DFT results

[HSE06] Si dangling bond with two N and one O back bonds near the Si(001)/Si₂N₂O interface, 3.5 Å into the amorphous Si2N2O from interface 1 (remark: one site in one model): net spin moment (charge state 0) = 1 μB, length of the Si atom's shortest bond, to O (charge state 0) = 1.637 Å, intrinsic atomic orbital (IAO) charge of the Si atom (charge state 0) = 1.19 e, largest Hirshfeld spin of one atom, on Si (charge state 0) = 0.64 μB
[PBEsol ΔSCF on HSE06 geometries] polar-oriented GaN with Si₃N₄ overlayers, N atom (bonded to 3 Si at 1.74 to 1.78 Å; 2.9 Å from the defect's centre; 4.2 Å into the amorphous Si3N4 from the interface at the Ga face (0001) of GaN) at an N vacancy (charge 0; spin moment 1 μB; 5.1 Å into the amorphous Si3N4 from the interface at the Ga face (0001) of GaN) in a stack (remark: atoms' shifts narrowly missed their lab check; one small model of the interface; includes a wider rearrangement of the stack; atoms move off their sites): initial-state part of the N 1s shift (relative to the same atom without the defect) = 0.36 eV, final-state (screening) part of the N 1s shift (relative to the same atom without the defect) = -0.37 eV
[a collision-limit estimate on ωB97M(2)//PBE0-D3(BJ) with Lindemann falloff] gas-phase reaction SiH3OCH3 → SiH3O + CH3 (remark: not checked against measurements): log10 of an upper bound on the rate constant in s⁻¹ (300 °C, in 100 Pa of N2) = -17.9
[CCSD(T)//ωB97X-D3(BJ)] polar dissociation of an isolated RuCl₃ molecule to RuCl₂⁺ and Cl⁻ by electron impact (remark: not checked against measurements): thermochemical threshold energy at 0 K = 8.59 eV
[r2SCAN+rVV10//rev-vdW-DF2] the reaction N2H4* → NH2NH* + H* on Mo(110) (remark: not checked against measurements): reaction energy (each species adsorbed separately) = -1.34 eV
[r2SCAN+rVV10//rev-vdW-DF2] reaction C6H6* → cyclo[CCHCHCHCHCH]* + H* on Ru/Si-terminated CsCl-type RuSi(110) (remark: not checked against measurements): reaction energy (each species adsorbed separately) = 0.30 eV
[harmonic transition-state theory on optB88-vdW//rev-vdW-DF2] CH₃Cl* decomposition to CH₃* + Cl* on the Si termination of C49-TiSi₂(021) in the a < c < b cell setting (remark: the same calculation in rev-vdW-DF2 missed its lab check on barriers): log10 of the forward rate constant in s⁻¹ (200 °C) = 8.3, log10 of the forward rate constant in s⁻¹ (300 °C) = 9.0, log10 of the forward rate constant in s⁻¹ (400 °C) = 9.5, log10 of the backward rate constant in s⁻¹ (300 °C, per site at unit coverages) = -8.8, log10 of the reaction probability per collision from the gas (300 °C) = -2.6
[transition-state theory on PBE0-D3(BJ) with Lindemann falloff] gas-phase reaction Ni(tmeda)Cl2 → Ni(CH3N(CH2)CH2CH2N(CH3)CH3)Cl + HCl, tmeda: tetramethylethylenediamine (remark: the same calculation in ωB97M-V missed its lab check on main-group rates; the saddle lies below the separated products; a ground state's spin is unsure; a bond opens before this saddle, over an unknown barrier): log10 of an upper bound on the rate constant in s⁻¹ (300 °C, in 100 Pa of N2) = -5.3
[LC-ωPBE-D3(BJ)/SMD//B3LYP-D4] the aqueous cleavage of the Si-O bond of Si(OH)3-OAl(OH)2(H2O) (a cluster model of a silicate of Al) by HF with H3O⁺, 3 further explicit waters, etchant at 1 mol/L, its parts already together, associative path (remark: this method missed its lab check; the metal has fewer neighbors than in many solids, so may react far more easily than its film; the metal may hold too few waters; forms with a further bridge, which can be much lower, were left out): Gibbs energy barrier at 25 °C (largest rise from the reactants or any minimum reached first) = 58.5 kJ/mol, log10 of the Eyring rate per bond in s⁻¹ (25 °C, 1 mol/L of preassociated etchant) = 2.5
[transition-state theory on r2SCAN+rVV10] amorphous SiO2 with one OH group to six Si (modelled as Si36O75H6), one H2O molecule, at one cell's bottleneck, in a ring of 7 Si and 7 O atoms, centred 1.8 Å from the nearest atom of the undisturbed glass, closest contact H to O 1.76 Å (remark: not checked against measurements; the glass is a bond-switching model; a lower path may be missing; uncertain by an order of magnitude or more; a real film may be far more permeable): log10 of the permeability in mol/(m s Pa) (that cell's, dilute gas, 200 °C) = -22.3, log10 of the permeability in mol/(m s Pa) (that cell's, dilute gas, 400 °C) = -20.3
[ωB97M(2)//PBE0-D3(BJ)] the gas-phase reaction GaH2(OH) → GaH(OH) + H (remark: not checked against measurements): bond dissociation enthalpy at 298 K = 332.2 kJ/mol
[r2SCAN ΔSCF on r2SCAN+rVV10 geometries] bare Rh(111), C atom (bonded to 3 H and Si; C-Si 1.86 Å; one of 5 alike) of intact adsorbed SiMe3(NHSiMe3), coverage 1.01 per nm² (remark: its lab check passed, but had no case like this; at best metastable, as a reacted form is lower): core-level C 1s binding energy (from the Fermi level, calibrated to one measured line) = 283.74 eV
[r2SCAN with HSE06 band edges] cuprite (cuprous oxide), Pt incorporated on the Cu sublattice: highest stable charge = 1 e, lowest stable charge = -1 e
[HSE06 ΔSCF on r2SCAN geometries] wurtzite ZnO (P63mc), Si on Zn's site next to Sn on Zn's site, charge +2, atom: O with 1 Si at 1.62 Å and 2 Zn at 2.05 Å, 1.6 Å from the defect (remark: such values missed their lab check): core-level O 1s binding-energy shift (relative to the perfect crystal) = 1.24 eV
[r2SCAN+rVV10//rev-vdW-DF2] Ta(C₂H₄)Cl₄* → TaCl₄* + C₂H₄* on Al-terminated Al₃Ta(110) (remark: the same calculation in rev-vdW-DF2 missed its lab check): activation barrier from the adsorbed reactant = 0.67 eV
[r2SCAN] amorphous multicomponent oxide with In, Ga and Zn cations in a mole ratio of 2:2:1, Zn atom (bonded to 4 O at 1.89 to 2.05 Å), defect-free, quenched sample 2 (remark: such values missed their lab check; a learned potential made the glass): quadrupole coupling C_Q of ⁶⁷Zn = -17.4 MHz, field-gradient asymmetry η = 0.81